At the PBEsol on rescaled r2SCAN geometries level, an isolated [110] wire in vacuum, 0.93 nm in diameter, of NbP (space group #109) (modeled as a periodic Nb₁₀P₁₀ cell of 20 atoms) (remark: not checked against measurements; partly reconstructed from the ideal cut) shows a per-atom excess energy E_exc vs. bulk (0 K) of 1.016 eV/atom and an effective surface energy γ_eff at 0 K (excess energy per nominal area) of 2.39 J/m2.

According to r2SCAN meta-GGA, a free-standing 0.48 nm diameter [110] nanowire of WSi2 (space group I4/mmm) (6 atoms per repeat, as W2Si4) (remark: not checked against measurements; partly reconstructed from the ideal cut; magnetic here, unlike the bulk, perhaps spuriously) has a per-atom excess energy E_exc vs. bulk (0 K) of 1.564 eV/atom and an effective surface energy γ_eff at 0 K (excess energy per nominal area) of 2.22 J/m2.

According to PBEsol on rescaled r2SCAN geometries, a free-standing 1.91 nm thick (100) film of TiN (space group Fm-3m) (9 atomic layers) (remark: not checked against measurements) has a per-atom excess energy E_exc vs. bulk (0 K) of 0.091 eV/atom and an effective surface energy γ_eff at 0 K (excess energy per nominal area) of 1.48 J/m2.

At the PBEsol on rescaled r2SCAN geometries level, a free-standing 0.46 nm diameter [110] nanowire of Al (space group Fm-3m) (3 atoms per repeat) (remark: not checked against measurements) shows a per-atom excess energy E_exc vs. bulk (0 K) of 1.209 eV/atom and an effective surface energy γ_eff at 0 K (excess energy per nominal area) of 1.40 J/m2.

According to RPBE on rescaled r2SCAN geometries, a free-standing 0.74 nm diameter [100] nanowire of PtSi (space group Pnma) (16 atoms per repeat, as Pt8Si8) (remark: not checked against measurements; partly reconstructed from the ideal cut) has a per-atom excess energy E_exc vs. bulk (0 K) of 0.616 eV/atom and an effective surface energy γ_eff at 0 K (excess energy per nominal area) of 1.18 J/m2.

According to r2SCAN meta-GGA, a free-standing 1.48 nm thick (110) film of IrAl (space group Pm-3m) (7 atomic layers) (remark: not checked against measurements) has a per-atom excess energy E_exc vs. bulk (0 K) of 0.225 eV/atom and an effective surface energy γ_eff at 0 K (excess energy per nominal area) of 1.99 J/m2.

At the r2SCAN meta-GGA level, an isolated [110] wire in vacuum, 0.98 nm in diameter, of RhAl (space group #221) (modeled as a periodic Al₁₂Rh₁₂ cell of 24 atoms) (remark: not checked against measurements) shows a per-atom excess energy E_exc vs. bulk (0 K) of 0.843 eV/atom and an effective surface energy γ_eff at 0 K (excess energy per nominal area) of 2.50 J/m2.

At the r2SCAN meta-GGA level, an isolated [111] wire in vacuum, 0.85 nm in diameter, of Cu (space group #225) (31 atoms per period) (remark: not checked against measurements) shows a per-atom excess energy E_exc vs. bulk (0 K) of 0.658 eV/atom and an effective surface energy γ_eff at 0 K (excess energy per nominal area) of 1.97 J/m2.

At the PBEsol on rescaled r2SCAN geometries level, a freestanding (110) thin film (t = 0.44 nm) of Ag (space group #225) (3-atomic-layer-thick film) (remark: not checked against measurements) shows a per-atom excess energy E_exc vs. bulk (0 K) of 0.576 eV/atom and an effective surface energy γ_eff at 0 K (excess energy per nominal area) of 1.19 J/m2.

At the r2SCAN meta-GGA level, a freestanding (110) thin film (t = 1.34 nm) of Mo (space group #229) (6-atomic-layer-thick film) (remark: not checked against measurements) shows a per-atom excess energy E_exc vs. bulk (0 K) of 0.444 eV/atom and an effective surface energy γ_eff at 0 K (excess energy per nominal area) of 3.03 J/m2.

According to PBEsol on rescaled r2SCAN geometries, an isolated [001] wire in vacuum, 1.91 nm in diameter, of CuAl₂ (space group #140) (modeled as a periodic Al₆₄Cu₃₂ cell of 96 atoms) (remark: not checked against measurements) has a per-atom excess energy E_exc vs. bulk (0 K) of 0.282 eV/atom and an effective surface energy γ_eff at 0 K (excess energy per nominal area) of 1.50 J/m2.

At the RPBE on rescaled r2SCAN geometries level, a freestanding (0001) thin film (t = 0.8 nm) of MoP (space group #187) (atomic layers: 5, termination: Mo on both faces) (remark: not checked against measurements) shows an energy per atom relative to the bulk crystal at 0 K (excess atoms referenced to Mo metal) of 0.691 eV/atom and a surface energy per nominal area at 0 K (excess atoms referenced to Mo metal) of 3.02 J/m2.

At the r2SCAN meta-GGA level, an isolated [111] wire in vacuum, 1.04 nm in diameter, of RhSi (space group #198) (modeled as a periodic Rh₂₇Si₂₇ cell of 54 atoms) (remark: not checked against measurements; partly reconstructed from the ideal cut) shows a per-atom excess energy E_exc vs. bulk (0 K) of 0.625 eV/atom and an effective surface energy γ_eff at 0 K (excess energy per nominal area) of 2.03 J/m2.

According to PBEsol on rescaled r2SCAN geometries, an isolated [100] wire in vacuum, 0.8 nm in diameter, of Mo₂N (space group #141) (modeled as a periodic Mo₁₂N₆ cell of 18 atoms) (remark: not checked against measurements; partly reconstructed from the ideal cut) has a per-atom excess energy E_exc vs. bulk (0 K) of 0.895 eV/atom and an effective surface energy γ_eff at 0 K (excess energy per nominal area) of 2.44 J/m2.

At the PBEsol on rescaled r2SCAN geometries level, a freestanding (111) thin film (t = 0.94 nm) of Al₃Sc (space group #221) (4-atomic-layer-thick film) (remark: not checked against measurements) shows a per-atom excess energy E_exc vs. bulk (0 K) of 0.319 eV/atom and an effective surface energy γ_eff at 0 K (excess energy per nominal area) of 1.42 J/m2.

According to RPBE on rescaled r2SCAN geometries, a freestanding (111) thin film (t = 1.73 nm) of NiAl (space group #221) (atomic layers: 21, termination: Al on both faces) (remark: not checked against measurements) has an energy per atom relative to the bulk crystal at 0 K (excess atoms referenced to Al metal) of 0.121 eV/atom and a surface energy per nominal area at 0 K (excess atoms referenced to Al metal) of 1.38 J/m2.

According to RPBE on rescaled r2SCAN geometries, a freestanding (111) thin film (t = 0.71 nm) of Au (space group #225) (3-atomic-layer-thick film) (remark: not checked against measurements) has a per-atom excess energy E_exc vs. bulk (0 K) of 0.168 eV/atom and an effective surface energy γ_eff at 0 K (excess energy per nominal area) of 0.53 J/m2.

According to RPBE on rescaled r2SCAN geometries, an isolated [101̄0] wire in vacuum, 0.46 nm in diameter, of TaN (space group #187) (modeled as a periodic Ta₄N₄ cell of 8 atoms) (remark: not checked against measurements; partly reconstructed from the ideal cut) has a per-atom excess energy E_exc vs. bulk (0 K) of 1.347 eV/atom and an effective surface energy γ_eff at 0 K (excess energy per nominal area) of 2.29 J/m2.

At the RPBE on rescaled PBEsol geometries level, a freestanding (100) thin film (t = 1.18 nm) of Pt (space group #225) (6-atomic-layer-thick film) (remark: not checked against measurements) shows a per-atom excess energy E_exc vs. bulk (0 K) of 0.266 eV/atom and an effective surface energy γ_eff at 0 K (excess energy per nominal area) of 1.60 J/m2.

According to r2SCAN meta-GGA, an isolated [100] wire in vacuum, 1.65 nm in diameter, of MoSi₂ (space group #139) (modeled as a periodic Mo₁₇Si₃₄ cell of 51 atoms) (remark: not checked against measurements; magnetic here, unlike the bulk, perhaps spuriously) has a per-atom excess energy E_exc vs. bulk (0 K) of 0.524 eV/atom and an effective surface energy γ_eff at 0 K (excess energy per nominal area) of 2.59 J/m2.

At the RPBE on rescaled r2SCAN geometries level, an isolated [21̄1̄0] wire in vacuum, 0.84 nm in diameter, of NbSi₂ (space group #180) (modeled as a periodic Nb₆Si₁₂ cell of 18 atoms) (remark: not checked against measurements; partly reconstructed from the ideal cut) shows a per-atom excess energy E_exc vs. bulk (0 K) of 0.782 eV/atom and an effective surface energy γ_eff at 0 K (excess energy per nominal area) of 1.76 J/m2.

At the PBEsol on rescaled r2SCAN geometries level, a freestanding (0001) thin film (t = 4.97 nm) of Os (space group #194) (23-atomic-layer-thick film) (remark: not checked against measurements) shows a per-atom excess energy E_exc vs. bulk (0 K) of 0.118 eV/atom and an effective surface energy γ_eff at 0 K (excess energy per nominal area) of 3.38 J/m2.

According to PBEsol on rescaled r2SCAN geometries, a freestanding (001) thin film (t = 3.06 nm) of NiSi (space group #62) (44-atomic-layer slab, Si-terminated on both sides, unrelaxed spacing of 0.59 Å to the subsurface Ni layer) (remark: not checked against measurements) has a per-atom excess energy E_exc vs. bulk (0 K) of 0.104 eV/atom and an effective surface energy γ_eff at 0 K (excess energy per nominal area) of 2.16 J/m2.

At the PBEsol on rescaled r2SCAN geometries level, a free-standing 1.16 nm thick (100) film of TaP (space group I41md) (7 atomic layers) (remark: not checked against measurements) shows a per-atom excess energy E_exc vs. bulk (0 K) of 0.516 eV/atom and an effective surface energy γ_eff at 0 K (excess energy per nominal area) of 3.09 J/m2.

According to PBEsol on rescaled r2SCAN geometries, a free-standing 0.41 nm thick (11-20) film of Ru (space group P63/mmc) (3 atomic layers) (remark: not checked against measurements) has a per-atom excess energy E_exc vs. bulk (0 K) of 1.482 eV/atom and an effective surface energy γ_eff at 0 K (excess energy per nominal area) of 3.60 J/m2.

According to RPBE on rescaled r2SCAN geometries, a free-standing 0.81 nm diameter [110] nanowire of NiSi2 (space group Fm-3m) (15 atoms per repeat, as Ni5Si10) (remark: not checked against measurements; run without spin, though it may be magnetic) has a per-atom excess energy E_exc vs. bulk (0 K) of 0.520 eV/atom and an effective surface energy γ_eff at 0 K (excess energy per nominal area) of 1.25 J/m2.

According to RPBE on rescaled r2SCAN geometries, a freestanding (111) thin film (t = 0.87 nm) of TiSi₂ (space group #70) (a < b < c, 14 atomic layers thick, both surfaces Si-terminated, cut 0.28 Å above the next Si plane) (remark: not checked against measurements; partly reconstructed from the ideal cut) has a formation energy per atom relative to the bulk compound at 0 K (chemical potential of excess atoms taken from silicon in the diamond structure) of 0.348 eV/atom and an excess energy normalized by nominal surface area (T = 0 K, extra atoms referred to diamond-phase Si) of 1.70 J/m2.

According to RPBE on rescaled r2SCAN geometries, an isolated [110] wire in vacuum, 0.96 nm in diameter, of NbAs (space group #109) (modeled as a periodic Nb₁₀As₁₀ cell of 20 atoms) (remark: not checked against measurements; partly reconstructed from the ideal cut) has a per-atom excess energy E_exc vs. bulk (0 K) of 0.697 eV/atom and an effective surface energy γ_eff at 0 K (excess energy per nominal area) of 1.49 J/m2.

According to RPBE on rescaled PBEsol geometries, a freestanding (112̄0) thin film (t = 0.49 nm) of Co (space group #194) (4-atomic-layer-thick film) (remark: not checked against measurements) has a per-atom excess energy E_exc vs. bulk (0 K) of 0.612 eV/atom and an effective surface energy γ_eff at 0 K (excess energy per nominal area) of 2.22 J/m2.

At the RPBE on rescaled r2SCAN geometries level, a freestanding (110) thin film (t = 0.34 nm) of PtAl (space group #198) (6-layer slab, Al-terminated on both sides, surface layer 0.65 Å above the next Al/Pt layer before relaxation) (remark: not checked against measurements) shows a per-atom excess energy E_exc vs. bulk (0 K) of 0.773 eV/atom and an effective surface energy γ_eff at 0 K (excess energy per nominal area) of 1.43 J/m2.

At the RPBE on rescaled r2SCAN geometries level, an isolated [100] wire in vacuum, 0.85 nm in diameter, of CoSi₂ (space group #225) (modeled as a periodic Co₈Si₁₆ cell of 24 atoms) (remark: not checked against measurements) shows a per-atom excess energy E_exc vs. bulk (0 K) of 0.670 eV/atom and an effective surface energy γ_eff at 0 K (excess energy per nominal area) of 1.77 J/m2.

At the r2SCAN meta-GGA level, a free-standing 1.05 nm thick (110) film of RuAl (space group Pm-3m) (5 atomic layers) (remark: not checked against measurements; magnetic here, unlike the bulk, perhaps spuriously) shows a per-atom excess energy E_exc vs. bulk (0 K) of 0.386 eV/atom and an effective surface energy γ_eff at 0 K (excess energy per nominal area) of 2.46 J/m2.